Calculated properties

r2SCAN molecular dynamics predicts that the recoil ejection of W from the surface of clean W(110) + 4.7 O/nm² (kick along the outward normal to the W atom, which has 10 W-W and 2 W-O bonds to the surface and lies 1.15 Å below the highest atom, 0.85 nm² cell at 0 K, one trajectory after a recoil of 12.58 eV) has a normal component of the W kinetic energy after 152.23 fs of 1.19 eV, a normal component of the W kinetic energy after 206.23 fs of 0.66 eV and a normal component of the W kinetic energy after 272.23 fs of 0.44 eV.